Task: estimate the PBEsol result for Si_Al at the 60° 1/2⟨110⟩ dislocation in Al [Fm-3m, no. 225] (b = 1/2⟨110⟩, line direction ⟨110⟩, slip plane (111), defect spacing of 8.5 Å along the line).
Answer: nearest-neighbor distance of Si at the dislocation core 2.65 angstrom, Löwdin charge on Si at the dislocation core 0.02 e, separation between the most favourable binding site and the centre of the dislocation core 2.8 angstrom and percentage excess in Voronoi volume at its preferred site in the pristine core -2.3 %

Task: estimate the ωB97M(2)//PBE0-D3(BJ) result for the gas-phase reaction GaH2(NEt2) → GaH2 + NEt2 (remark: not checked against measurements).
Answer: bond dissociation enthalpy, ΔH_298 342.2 kJ/mol

Q: What does r²SCAN+rVV10 give for single W atom on suspended single-layer 1H-WSe2 with one V_Se in the top face (at the transition state for crossing the sheet)?
A: The h above the central plane of the sheet is -2.53 angstrom, the Bader charge of W is 0.65 e, the Hirshfeld moment on W is 2.65 Bohr magnetons, the total spin magnetic moment is 4 Bohr magnetons, the d_min(W–Se) is 2.34 angstrom and the d(W-W)_min is 2.66 angstrom.

Q: What does LC-ωPBE-D3(BJ)/SMD//B3LYP-D4 give for the aqueous oxidation of the Si-Si bond of Si(OH)3-SiH3 (a cluster model of silicon) by peracetic acid (3 further explicit waters, etchant at 1 mol/L, multistep oxidation) (remark: this method missed its lab check; the change with temperature is unreliable)?
A: The common logarithm of the transition-state theory (TST) rate per bond per second in 1 molar etchant at 80 °C is -2.6.

Task: estimate the LAK ΔSCF on r²SCAN geometries result for an O atom (neighbours Ga at 1.86 Å (which has 4 O), Zn at 1.95 Å (4 O), Zn at 1.97 Å (4 O)) in In-Ga-Zn oxide (amorphous, 2:2:1 metal atomic ratio) (defect-free, melt-quenched sample 5) (remark: not checked against measurements; a learned potential made the glass).
Answer: O 1s XPS binding energy shift vs. the mean over O atoms in the defect-free film -0.11 eV

Task: estimate the transition-state theory on PBEsol with r²SCAN+rVV10's prefactor result for the W monomer on a monolayer of Au strained pseudomorphically to Ru(0001) (remark: not checked against measurements; the adatom is metastable, as it's lower once it enters or rearranges the surface; functionals disagree on its spin; the added element's arrangement is assumed; the prefactor is assumed, and may be tenfold off).
Answer: surface exchange rate per path for the adatom at 25 °C 34000 s⁻¹, surface exchange rate per path for the adatom at 100 °C 1.3e+06 s⁻¹, surface exchange rate per path for the adatom at 250 °C 8.1e+07 s⁻¹ and surface exchange rate per path for the adatom at 400 °C 8e+08 s⁻¹

Task: estimate the ωB97M-V//PBE0-D3(BJ) result for the gas-phase reaction GeMe3(OEt) → GeHMe3 + MeCHO (remark: not checked against measurements).
Answer: one-step enthalpy of the transition state relative to the reactants at 298 K 254.9 kJ/mol, single-step barrier height in Gibbs free energy at 298 K and 1 bar 257 kJ/mol, single-step barrier height in Gibbs free energy at 500 K and 1 bar 258 kJ/mol and single-step barrier height in Gibbs free energy at 700 K and 1 bar 258 kJ/mol

Task: estimate the transition-state theory on HSE06-D3(BJ)//r²SCAN+rVV10 result for tris(acetylacetonato)ruthenium adsorbed on a full inhibitor layer of bis(dimethylamino)dimethylsilane (bound by SiMe2(NMe2)2 + H* → SiC4H12N* + C2H7N; 2.1 per nm²), less one molecule per cell, on OH-terminated amorphous SiO2 (4.1 OH nm⁻²) (1.45 nm² surface unit cell) (remark: not checked against measurements; one patch of a glass that a learned potential made; the reference layer relaxed to a lower form; the slab has a lower form; with estimated vibrations).
Answer: activation energy for molecular desorption from the Arrhenius equation at 250 °C 1.22 eV, log10 of the molecular desorption rate constant in s⁻¹ at 150 °C 4.8, log10 of the molecular desorption rate constant in s⁻¹ at 250 °C 7.5 and log10 of the molecular desorption rate constant in s⁻¹ at 350 °C 9.4

Q: What does transition-state theory on rev-vdW-DF2//r²SCAN+rVV10 give for the reaction RuCpEt(CO)2 → Ru(C5H5)Et(CO)* + CO (RuCpEt(CO)2 = dicarbonyl(cyclopentadienyl)(ethyl)ruthenium) at a full inhibitor layer of acetylacetone (enol) (bound by Hacac + NH2* → C5H7O2* + NH3; 3.4 per nm²), less one molecule per cell, on amorphous Si3N4 with 4.3×10¹⁴ cm⁻² NH2 and 4.3×10¹⁴ cm⁻² NH (1.16 nm² surface unit cell, gas-phase pressure of 10 Pa) (remark: not checked against measurements; a higher saddle may lie on the way; its edge-sharing tetrahedra may be unusually reactive; no saddle was found; one patch of a glass that a learned potential made; the products lie above the transition state; the slab has a lower form; with estimated vibrations)?
A: The base-10 logarithm of the per-site net rate in s⁻¹ at 150 °C, assuming no competing reactions is -30.4, the base-10 logarithm of the per-site net rate in s⁻¹ at 250 °C, assuming no competing reactions is -25.0 and the base-10 logarithm of the per-site net rate in s⁻¹ at 350 °C, assuming no competing reactions is -21.4.

Q: What does HSE06 on r²SCAN geometries give for an In atom (bonded to 5 O; 3.60 Å from the defect) at an O vacancy (charge 0; the missing O was bonded to 3 In and 1 Zn; nearest metals In at 2.0 Å, In at 2.0 Å, In at 2.7 Å, Zn at 2.7 Å and Zn at 2.9 Å) in amorphous oxide of In and Zn in the atomic ratio 1:3 (remark: such values missed their lab check, which had only other elements; a learned potential made the glass; it may ionize in a larger cell)?
A: The C_Q(¹¹⁵In) is 258 MHz.

Task: estimate the r²SCAN result for an O atom (bonded to 4 In at 2.12 to 2.43 Å) in In-Ga-Zn oxide (amorphous, 10:1:1 metal atomic ratio) (defect-free, melt-quenched sample 1) (remark: such values missed their lab check; a learned potential made the glass).
Answer: ¹⁷O quadrupole coupling constant (C_Q) 2.08 MHz and η (EFG) 0.40

Q: What does ωB97M-V/SMD//B3LYP-D4 give for In–Sb bond oxidation in In(OH)2(H2O)-SbH2 (InSb cluster model) by aqueous H2O2 (stepwise oxidative pathway, 1 M etchant, 3 added explicit waters) (remark: this method missed its lab check; the change with temperature is unreliable; probably too high, as this functional overestimates saddles with a long O-O bond; the metal has fewer neighbors than in many solids, so may react far more easily than its film; the metal may hold too few waters; ωB97M-V's barriers on metals are below measured ones)?
A: The ΔG‡(80 °C, largest rise from reactants or any earlier minimum) is 124.4 kJ/mol and the common logarithm of the transition-state theory (TST) rate per bond per second in 1 molar etchant at 80 °C is -5.5.

Task: estimate the ωB97X-D3(BJ) result for gaseous PtOBr (name: bromooxoplatinum) (remark: a ground state's spin is unsure).
Answer: ω_harm (mode 1 of 3, numbered by increasing wavenumber) 98 1/cm, ω_harm (mode 2 of 3, numbered by increasing wavenumber) 286 1/cm and ω_harm (mode 3 of 3, numbered by increasing wavenumber) 891 1/cm

Task: estimate the LAK + Landauer transport result for the bcc Mo(110) / CrB-type ZrAl(001) junction (listed from the bottom up, matched at 14:5 surface cells, strained by up to 2.1%, each crystal's close-packed rows turned from the last one's by 7°) (remark: the same calculation in r2SCAN missed its lab check on sharp joins of pure metals; an idealized interface; a lower structure may exist).
Answer: specific resistance 2.37 fΩ m², mean electron reflection probability for incidence from the lower Mo 78.3 %, mean interface reflection probability for electrons from the upper ZrAl 42.4 % and Landauer conductance per unit area 0.2544 ×10¹⁵ S/m²

Task: estimate the ωB97X-D3(BJ) result for gaseous SiF2(NiPr2) (name: (diisopropylamido)difluorosilicon).
Answer: E_ZPE 5.527 eV

Q: What does r²SCAN+rVV10//rev-vdW-DF2 give for Ti(N(CH3)2)2(CH3)Cl adsorbed on Al-terminated Al3Ti(110) (remark: the same calculation in rev-vdW-DF2 missed its lab check)?
A: The E_f [Ti(s)/CH4(g)/NH3(g)/HCl(g)/H2(g) references] is 0.24 eV.

Q: What does RPBE give for the Mn_Ni defect in NiSi2 [Fm-3m, no. 225] (remark: not checked against measurements)?
A: The trace of the relaxation volume tensor is -5.2 Å^3, the biaxial strain coefficient of the formation energy, (001) plane, tensile strain positive is 26 meV/% and the formation energy change per unit tensile strain under [100] uniaxial stress is 8 meV/%.

Q: What does rev-vdW-DF2 give for adsorbed AlF(N(CH3)2)2 on the aluminum-terminated (100) surface of RuAl?
A: The shortest adsorbate-to-substrate Al–Ru bond distance is 2.50 angstrom, the d_min(Al_ads-Al_surf) is 2.59 angstrom, the shortest adsorbate-to-substrate N–Al bond distance is 2.13 angstrom, the shortest adsorbate-to-substrate F–Al bond distance is 1.90 angstrom, the d_Al–N of the adsorbed species is 1.94 angstrom and the r_max(C–N), adsorbate-internal bonds is 1.48 angstrom.

Task: estimate the r²SCAN-D4//ωB97X-D3(BJ) result for gaseous BBr3(PMe3) (name: tribromo(trimethylphosphine)boron) (remark: not checked against measurements).
Answer: VIE 8.74 eV, adiabatic ionization potential 8.62 eV, adiabatic electron affinity EA_ad (anion fragments into a weakly bound complex) 0.64 eV and VDE (anion optimizes to a loose complex of fragments) 3.10 eV

Task: estimate the PBE0-D3(BJ)//ωB97X-D3(BJ) result for the gas-phase dissociative ionization e⁻ + WF6(NMe3) → WF5(NMe3)⁺ + F + 2 e⁻ (remark: not checked against measurements).
Answer: thermochemical threshold Eth(0 K) 11.44 eV

Task: estimate the a collision-limit estimate on CCSD(T)//PBE0-D3(BJ) result for the gas-phase reaction AlMe2(CF3) → AlMe(CF3) + Me (remark: not checked against measurements).
Answer: upper bound on log10(k∞/s⁻¹) at 200 °C -20.8, upper bound on log10(k∞/s⁻¹) at 300 °C -14.1 and upper bound on log10(k∞/s⁻¹) at 400 °C -9.3

Task: estimate the HISS result for Ir on Al's site in α-Al2O3 [R-3c] (net spin 1 μB at charge -3 and 0 μB at charge -4) (remark: one charge is never the lowest (negative U); an unsure charge correction).
Answer: ΔQ (-3/-4) 8.88 amu^½ Å and largest atomic displacement between the -3 and -4 charge states 1.01 angstrom

Q: What does r²SCAN molecular dynamics give for one impact of a neutral 4 eV Xe atom on clean Pt(111) surface (incident axis tilted 45° from the surface normal, two top-layer Pt atoms 1.09 and 1.00 Å off axis, slab T = 0 K, depth from the top host atom (+ below, − above)) (remark: one trajectory, not a mean)?
A: The projectile–nearest-atom separation at 148.6 fs is 2.27 angstrom, the projectile–nearest-atom separation at 178.6 fs is 2.55 angstrom, the projectile–nearest-atom separation at 214.6 fs is 3.15 angstrom, the projectile–nearest-atom separation at 250.6 fs is 3.56 angstrom, the projectile–nearest-atom separation at 322.6 fs is 4.05 angstrom and the projectile–nearest-atom separation at 358.6 fs is 4.43 angstrom.

Task: estimate the B2GP-PLYP-D3(BJ)//ωB97X-D3(BJ) result for the dissociative (e,2e) ionization of gas-phase TaF4(NCO) to NCO⁺ and neutral TaF4 (remark: not checked against measurements).
Answer: thermochemical threshold Eth(0 K) 16.50 eV